First-principles data

Compound; Space group; System; Method; Result; lab value
orthorhombic NiPtCoFe; Pmmm, no. 47; -0.8% (010) biaxial strain; optB88-vdW; volume per atom 12.4 Å³/atom; -
2H-silicon carbide; P6₃mc, no. 186; [112̄0] axis strained uniaxially by -2.25%; GLLB-SC; harmonic average of the effective mass of holes over crystal directions 0.653 m_0; unstrained SiC (phase not stated): hole mass 1 m_e (mean value)